InSc₂Zn (P4/mmm, tetragonal) was studied in PBEsol, where its lowest zone-center optical phonon frequency (negative if imaginary) equals 114.5 cm-1.
Mg2AgGaS4 (I-42m) was studied in PET-MAD-S 1.6 (machine-learned potential), where its C44 equals 28.00 GPa, its ν (Hill average) equals 0.349, its polycrystalline longitudinal sound velocity equals 5.134 km/s, its isotropic aggregate V_S equals 2.472 km/s and its Debye temperature from elastic wave velocities equals 294.6 K.
Within PET-OMat-S (machine-learned potential), delta′-NTi₂ (-1% (001) biaxial strain) is found to have a lowest zone-center optical phonon frequency (negative if imaginary) of 211.7 cm-1.
GaInSSe (Pmn2₁, orthorhombic) was studied in vdW-DF2 (remark: doubtful: it relaxed to a cell whose proportions differ from the given one's by over 8%), where its ΔE_f equals -0.57 eV atom⁻¹.